Computed values

Formula & Space group & Method & Mean atoms-in-molecules (AIM) charge on Mg [e] & Mean atoms-in-molecules (AIM) charge on Co [e] & Mean atoms-in-molecules (AIM) charge on Mn [e] & Mean atoms-in-molecules (AIM) charge on O [e] \\
\hline
CoMg30MnO32 & P4/mmm, #123 & r2SCAN+U & 1.74 & 1.31 & 1.47 & -1.72 \\